the oxidation of the Si–C bond in low-k OSG (modeled as a Si(OSiH3)3-CH3 cluster) by H2SO5 in water (multi-step oxidation pathway, 3 extra explicit waters, 1 mol L⁻¹ pre-associated etchant) was studied in ωB97M-V/SMD//B3LYP-D4 (remark: this method missed its lab check; probably too high, as this functional overestimates saddles with a long O-O bond), where its gas-phase electronic contribution to ΔG‡ at 25 °C equals 26.1 kJ mol⁻¹, its continuum solvation correction ΔΔG_solv to the free-energy barrier at 25 °C equals 82.1 kJ mol⁻¹, its zero-point energy contribution to the Gibbs free energy of activation at 25 °C equals 2.4 kJ mol⁻¹, its thermal enthalpy component of the free energy barrier at 25 °C equals -3.1 kJ mol⁻¹ and its entropy term (-TΔS) of the free energy barrier at 25 °C equals 65.8 kJ mol⁻¹.
Mo–O bond cleavage in MoO2(OH)-OMoO2OH (a cluster model of MoO3) by HCl in aqueous solution (3 extra explicit H2O, [preassociated etchant] = 1 M, via initial coordination of the entering group to the metal) was studied in ωB97M-V/SMD//B3LYP-D4 (remark: this method missed its lab check; the metal has fewer neighbors than in many solids, so may react far more easily than its film; the metal may hold too few waters; ωB97M-V's barriers on metals are below measured ones; forms with a further bridge, which can be much lower, were left out), where its gas-phase electronic contribution to ΔG‡ at 25 °C equals 111.2 kJ mol⁻¹, its continuum solvation correction ΔΔG_solv to the free-energy barrier at 25 °C equals -24.7 kJ mol⁻¹, its zero-point energy contribution to the Gibbs free energy of activation at 25 °C equals -1.1 kJ mol⁻¹, its thermal enthalpy component of the free energy barrier at 25 °C equals -3.7 kJ mol⁻¹ and its entropy term (-TΔS) of the free energy barrier at 25 °C equals 7.0 kJ mol⁻¹.
Within ωB97M-V/SMD//B3LYP-D4, NH3-facilitated water attack on cluster-modeled TiO2 (Ti(OH)3-OTi(OH)3) with Ti-O bond rupture in an aqueous medium (3 additional explicit water molecules, 1 M etchant, hydrolysis) (remark: this method missed its lab check; the metal has fewer neighbors than in many solids, so may react far more easily than its film; the metal may hold too few waters; ωB97M-V's barriers on metals are below measured ones; forms with a further bridge, which can be much lower, were left out) is found to have a gas-phase electronic contribution to ΔG‡ at 25 °C of 31.1 kJ mol⁻¹, a continuum solvation correction ΔΔG_solv to the free-energy barrier at 25 °C of 5.3 kJ mol⁻¹, a zero-point energy contribution to the Gibbs free energy of activation at 25 °C of 0.7 kJ mol⁻¹, a thermal enthalpy component of the free energy barrier at 25 °C of -3.6 kJ mol⁻¹ and an entropy term (-TΔS) of the free energy barrier at 25 °C of 6.3 kJ mol⁻¹.
Within ωB97M-V/SMD//B3LYP-D4, OH⁻-mediated Ge–Si bond scission in the SiGe model cluster Ge(SiH3)2(OH)-SiH3 in water (direct mechanism with no adduct intermediate, 3 additional explicit waters, etchant concentration 1 mol/L) (remark: this method missed its lab check; ωB97M-V's barriers for Ge and SiGe are far above those from measured etch rates) is found to have a gas-phase electronic contribution to ΔG‡ at 25 °C of -27.5 kJ mol⁻¹, a continuum solvation correction ΔΔG_solv to the free-energy barrier at 25 °C of 66.7 kJ mol⁻¹, a zero-point energy contribution to the Gibbs free energy of activation at 25 °C of -3.8 kJ mol⁻¹, a thermal enthalpy component of the free energy barrier at 25 °C of -0.1 kJ mol⁻¹ and an entropy term (-TΔS) of the free energy barrier at 25 °C of 52.1 kJ mol⁻¹.